With HSE06 hybrid DFT, we obtain for a Rh-for-Zr substitution in monoclinic ZrO2 (charge -2, spin 1/2, about C1 symmetry, nucleus: Zr with 7 O at 1.98 to 2.27 Å, 3.26 Å from the atom with the most spin) (remark: hardly checked against measurements for such a metal; this charge is never the stable one; the isotropic part is numerically unsure by about 3 MHz; the isotropic part lacks core polarization) a zirconium-91 principal hyperfine coupling (smallest in magnitude) of 1.73 MHz, an intermediate-magnitude principal value of the ⁹¹Zr hyperfine tensor of 1.92 MHz and a zirconium-91 principal hyperfine coupling (largest in magnitude) of 2.78 MHz.